Computed values

At the DSH+SOC level, monoclinic Ba4Y3LuO10 (Cm) ((010) in-plane biaxial strain of -1%) shows a calculated direct band gap of 5.525 eV.